An oxygen interstitial neighboring sulfur on a lattice site in diamond-cubic Ge (space group Fd-3m) (defect charge +2, lattice constants taken from experiment) was studied in DFT (r2SCAN) (remark: such values missed their lab check; one k-point can split like atoms by about 0.3 eV), where its initial-state Ge 2p binding-energy shift from the perfect crystal (one atom 1.6 Å from the defect's centre) equals 1.01 eV, its initial-state Ge 2p binding-energy shift from the perfect crystal (mean over 2 atoms 2.8 Å from the defect's centre) equals 1.26 eV, its initial-state Ge 2p binding-energy shift from the perfect crystal (one atom 3.2 Å from the defect's centre) equals 0.26 eV, its initial-state Ge 2p binding-energy shift from the perfect crystal (one atom 3.5 Å from the defect's centre) equals 0.42 eV, its initial-state Ge 2p binding-energy shift from the perfect crystal (one atom 3.6 Å from the defect's centre, the 3rd highest in value of 3 sorts there) equals 0.43 eV and its initial-state Ge 2p binding-energy shift from the perfect crystal (mean over 2 atoms 3.6 Å from the defect's centre, the 2nd highest in value of 3 sorts there) equals 0.50 eV.